Computed values

We ran r2SCAN on Ca$_2$PdAu$_3$In$_2$ (space group P3m1) (at 4 GPa) and found that its calculated band gap is 0.00 eV.
We ran HSE06 on Ti$_2$Nb$_4$Mo$_8$AlAg (space group C2/m) and found that its density of states within about 0.4 eV of the Fermi level is 0.741 states/eV per atom.
We ran LDA on MnWC2 (space group P63/mmc) and found that its elastic constant C33 is 905.1 GPa, its elastic constant C44 is 311.8 GPa, its Poisson's ratio (Hill average) is 0.208, its longitudinal speed of sound in a polycrystal is 8.037 km/s, its transverse speed of sound in a polycrystal is 4.881 km/s and its elastic Debye temperature is 772.4 K.
When Cs$_3$YF$_6$ (space group Fm$\bar{3}$m) is calculated with PBEsol, the mean electron mass is 0.47 electron masses.
When C$_6$H$_4$S$_4$ (space group P2$_1$/c) (at 4.5 GPa) is calculated with HISS, the mean electron mass is 0.98 electron masses.
When In$_2$GeF$_6$ (space group C2/m) is calculated with PBEsol, the energy of formation is -2.13 eV per atom.
In experiments on unstrained Cu2HgGeS4 (high-temperature orthorhombic, Pmn21), the band gap is 1.6 eV. We ran HSE12+SOC on stannite-type Cu$_2$HgGeS$_4$ (-2% biaxial strain in the (100) plane) and found that its calculated band gap is 1.56 eV.
We ran r2SCAN on PbGeAs$_2$ (space group I$\bar{4}$2d) (at 2 GPa) and found that its volume is 25.2 Å³ per atom.
We ran HSE06 on Cs2AgCuBr6 (space group I4/mmm) (remark: doubtful) and found that its calculated smallest direct gap is 0.474 eV.
When Ti$_3$S$_5$Te (space group P31m) is calculated with rev-vdW-DF2, the density of states within about 0.2 eV of the Fermi level is 0.275 states/eV per atom, the shear modulus (Hill average) is 25.60 GPa, the Young's modulus (Hill average) is 61.38 GPa, the elastic constant C11 is 119.3 GPa, the elastic constant C12 is 22.35 GPa and the elastic constant C13 is 10.55 GPa.
We ran SevenNet-l3i5 (machine-learned potential) on BaPd$_4$O$_8$ (space group R$\bar{3}$m) (remark: without LO-TO splitting) and found that its top optical phonon is 541 cm⁻¹.
We ran LAK on MgPd$_5$Sn (space group P4/mmm) and found that its reflectance at 589 nm is 57.45 %, its refractive index at 589 nm is 2.616, its extinction coefficient at 589 nm is 3.394, its refractive index at 193 nm is 1.055 and its extinction coefficient at 193 nm is 1.424.
We ran PBEsol on AgAuGa$_2$Te$_8$ (space group P$\bar{1}$) and found that its energy of formation is -0.09 eV per atom.
We ran OFR2 on Ti$_2$SiGe$_3$ (space group C2) and found that its calculated band gap is 0.00 eV.
We ran HSE06 on Co$_2$NiO$_3$ (space group P$\bar{3}$m1) (remark: not the ground state) and found that its largest spin moment on one atom is 2.716 μB.
We ran HSE06 on BaAu2HfS4 (space group I222) and found that its energy of formation is -1.23 eV per atom.